{"formula": "AlGaO3", "sg": "R3c", "xc": "r2SCAN's harmonic phonons, and in part a learned potential's expansion of a structure that it relaxed and DFT didn't", "band-gap ZPR with r2SCAN phonons [meV]": -640, "E_g(300 K) − E_g(static) with r2SCAN phonons [meV]": -747, "temperature coefficient of the bandgap dE_g/dT around 300 K using r2SCAN phonons [meV/K]": -0.775}